DFT results

According to DFT (r2SCAN), an Y dopant on a Nb site (7-fold site) in Nb5Te4 in I4/m, tetragonal (substituted fraction x = 1/15) (remark: doubtful: the cells may differ in a second way, such as a distortion that only some of them made, so their differences needn't come from the stated change) has a density of states N(E) averaged over approximately EF ± 0.4 eV of 0.421 states/eV per atom.